{"formula": "Sc-Pt-Rh-In compound ScPtRhIn", "sg": "F-43m, cubic", "xc": "GGA-PBEsol", "cell volume per atom [Å^3/atom]": 16.6}
{"formula": "ZrS2Br2", "sg": "C2/m", "case": "+2% biaxial strain in the (001) plane, other dimensions held", "xc": "HSE06+D3", "lowest Γ-point phonon frequency excluding acoustic modes (imaginary reported as negative) [cm⁻¹]": 54.48}